Calculations on the substitutional-interstitial Co-O pair (Co on the Al site) in Al (Fm-3m, cubic) (108-atom host supercell) with RPBE on rescaled r2SCAN geometries (remark: not checked against measurements; too high if the lone guest has a lower state with a moment; may not be converged with the k-mesh; only an order of magnitude, with no vibrational entropy) yield a log₁₀ Keq for the pairing reaction X + Y ⇌ XY at 100 °C (dilute limit, concentrations normalized per host atom) of 1.2 and a log₁₀ Keq for the pairing reaction X + Y ⇌ XY at 400 °C (dilute limit, concentrations normalized per host atom) of 1.2.
Calculations on a regular Ge-Ge bond near the interface of GeO2 on Ge(001) after nitridation of the GeO2, with 2 H atoms added (1.1 Å deep in Ge, measured from interface 2) with TASK (remark: one site in one model; one charge is only metastable; the passivant doesn't stay bonded at the defect; its depth differs with its charge; the same calculation in HSE06 missed its lab check) yield an ε(+4/+3) − E_VBM, Ge of -0.50 eV, an ε(+4/+2) − E_VBM, Ge of -1.75 eV, an ε(+3/+2) − E_VBM, Ge of -3.00 eV and an ε(+2/0) − E_VBM, Ge of -0.14 eV.